amorphous SiO2 with 4.1 OH/nm², HfCl4 adsorbed on a full inhibitor layer of methanesulfonic acid (bound by MeSO3H + OH* → CH3SO3* + H2O; 3.4 per nm²), 1.45 nm² periodic slab model; transition-state theory on HSE06-D3(BJ)//r²SCAN+rVV10 (remark: not checked against measurements; one patch of a glass that a learned potential made; the slab has a lower form; with estimated vibrations); Arrhenius activation energy of molecular desorption (250 °C) 1.35 eV; log10 of the rate constant of molecular desorption in s⁻¹ (150 °C) 2.7; log10 of the rate constant of molecular desorption in s⁻¹ (250 °C) 5.8; log10 of the rate constant of molecular desorption in s⁻¹ (350 °C) 7.8
isolated TiO2(110) slab of 10 cation layers cleaved from bulk anatase (I41/amd), bare surfaces; r²SCAN+rVV10 (remark: not checked against measurements); spacing between cation layers 1 and 2 (counted from the surface, mean of both faces) 0.772 Å; spacing between cation layers 2 and 3 (counted from the surface, mean of both faces) 1.687 Å; spacing between cation layers 3 and 4 (counted from the surface, mean of both faces) 1.105 Å; spacing between cation layers 4 and 5 (counted from the surface, mean of both faces) 1.521 Å; spacing between cation layers 5 and 6 (counted from the surface, mean of both faces) 1.171 Å
3C-SiC (space group F-43m, No. 216), Ca_C, defect charge +3, 1 unpaired spin, with off-site relaxation of Ca; HSE06 hybrid DFT (remark: from a small supercell, whose images affect the defect strongly); distance from Ca to Si (the 2 nearest Si among the neighbors of Ca and of its starting site) 2.41 Å; stretching force constant between Ca and Si (the 2 nearest Si among the neighbors of Ca and of its starting site) 12.0 eV/Å²; distance from Ca to C (the 4 nearest C among the neighbors of Ca and of its starting site) 2.53 Å; stretching force constant between Ca and C (the 4 nearest C among the neighbors of Ca and of its starting site) 2.0 eV/Å²; distance from Ca to Si (the 3rd to 4th nearest Si among the neighbors of Ca and of its starting site) 2.72 Å; stretching force constant between Ca and Si (the 3rd to 4th nearest Si among the neighbors of Ca and of its starting site) 6.3 eV/Å²
NbN (space group P-6m2), Si migration by the vacancy mechanism, on N's site, paired with a vacancy of N, rich limits set by the pure elements or spontaneous vacancies, ignoring other compounds; r2SCAN meta-GGA (remark: this method missed its lab check; diffusion in real samples may be far faster); activation energy of diffusion with equilibrium vacancies (Nb-rich) 5.34 eV; activation energy of diffusion with equilibrium vacancies (N-rich) 8.00 eV
wurtzite AlN with Zn on 12.5% of the cation sites and Si on 12.5% of the cation sites, stress-free, one quasi-random Al36Zn6Si6N48 cell, single domain; DFT-LDA (remark: not checked against measurements); piezoelectric constant e33 1.41 C/m²; piezoelectric constant e31 -0.62 C/m²; piezoelectric constant e15 -0.37 C/m²; piezoelectric constant e31,f of a clamped film -1.04 C/m²
HF/hydroxylated m-HfO2(001), θ(HF) = 3.8 nm⁻², bridging OH before adsorption 7.6 nm⁻², in-plane supercell area: 1.05 nm2; r²SCAN+rVV10 (remark: from a provisional projection); mean F-Hf ICOHP (added F bonded to 1 Hf) -5.84 eV; mean F-Hf bond order ICOBI (added F bonded to 1 Hf) 0.65
WC (space group P-6m2, No. 187), freestanding 1.21-nm-diameter nanowire oriented along the [2-1-10] direction, 32-atom W16C16 repeat unit; r2SCAN meta-GGA (remark: this method missed its lab check on elements' work functions; magnetic here, unlike the bulk, perhaps spuriously); work function 4.73 eV
InGaZnO4 (amorphous, low density, 5.53 g/cm³), O atom (bonded to 3 In; 3.85 Å from the defect) at interstitial H (charge -1; as H on metal; nearest metals Ga at 1.6 Å, Zn at 1.7 Å, Ga at 3.1 Å, Ga at 3.1 Å and Ga at 3.1 Å); HSE06 on r²SCAN geometries (remark: such values missed their lab check; a learned potential made the glass; usually not the lowest form at this charge); quadrupole coupling C_Q of ¹⁷O 2.70 MHz